Calculated properties

Calculations on a neutral Se vacancy (site 2 of 2) in Mo4SSe2Te5 [P3m1] (36-atom simulation cell) with r2SCAN+rVV10 (remark: doubtful) yield a total spin moment ms of the cell of 0.125 Bohr magnetons and a maximum site-projected spin moment of 0.034 Bohr magnetons.
With PET-OMat-S (machine-learned potential), we obtain for a (11-20)-oriented surface of Al3NiPt [P3m1] (8.2 Å thick film) a surface energy γ of 1.44 J m-2.
With PBEsol, we obtain for the (001) surface of Sc3Ag2Ga4 [C2/m] (7.3 Å film) a vacuum work function of 4.15 eV.
Calculations on a (10-10)-oriented surface of Hf2Zr7 [P-62m] (7.5 Å thick film) with HSE12s yield a calculated electronic band gap of 0.00 eV.
With r2SCAN, we obtain for a Cd substitutional on In (site 1 of 2) in InSbSn [R3m] (1/8 substitution) a lattice parameter a of 4.279 angstrom, a c of 33.77 angstrom, an average bond length at the dopant site (6 nearest neighbors) of 3.164 angstrom and a volumetric strain based on volume per atom of -0.287 %.
With r2SCAN, we obtain for a neutral Ti-on-Ni antisite in Ti2PtNiCu2Al2 [P-4m2] (32-atom cell) an average outward relaxation of the first-neighbor shell around the defect of 0.089 angstrom and a largest displacement of a host atom of 0.112 angstrom.
With BEEF-vdW, we obtain for Pb substituting for Si in Ti3C2Si [P63/mmc] (1 in 8) a DOS near EF (about ±0.4 eV) of 0.323 states/eV per atom.
With r2SCAN, we obtain for a neutral N interstitial in Mg2MnAu9 [P4/mmm] (24-atom cell) a DOS near EF (about ±0.4 eV) of 0.297 states/eV per atom, a spin polarization P close to the Fermi level of -10.27 %, a total spin moment ms of the cell of 9.223 Bohr magnetons and a maximum site-projected spin moment of 4.433 Bohr magnetons.
Calculations on C4MoSi2Ta [P3m1] with r2SCAN yield a lattice parameter a of 3.148 angstrom, a c of 11.03 angstrom, a mass density of 6.689 g/cm3, a ⟨dNN⟩ of 1.951 angstrom and a minimum atomic pair distance r_min of 1.901 angstrom.
Calculations on a (010)-oriented surface of AuGaTe3 [P-1] (19.2 Å thick film) with PBEsol yield an ionisation energy of 4.65 eV.
With HISS, we obtain for CuV5 [Cmmm] a calculated electronic band gap of 0.00 eV.
Calculations on a Co substitutional on Pt (site 3 of 3) in PtS [P42/m] (Co doping level: 12.5%) with TM yield a total spin moment ms of the cell of 1 Bohr magnetons and a maximum site-projected spin moment of 1.067 Bohr magnetons.